First-principles data

bare Ni(111), N atom (in C6H18N3Ti; bonded to 2 C and Ti; one of 2 alike) of the adsorbed product of the step Ti(NMe2)4 → Ti(NMe2)3* + NMe2*, coverage 1.20 per nm² | r2SCAN on r2SCAN+rVV10 geometries (remark: the product may have lower forms) | Bader charge on N in the ground state: -1.23 e | range of initial-state N 1s core-level shifts among like atoms (max − min): 0.11 eV
sandwich of non-crystalline Al2O3 between TiN(001) slabs (oxygen content raised by 5.2 atoms per nm²), N atom (bonded to 5 Ti at 2.04 to 2.20 Å; 2.3 Å from the defect's centre; in the electrode's outer plane) at Si on Al's site (2.2 Å into the amorphous Al2O3 from the electrode's outer plane) in a stack | DFT (r2SCAN) (remark: one small model of the interface; the stack has a lower, rebuilt form) | Bader charge on N in the ground state: -1.75 e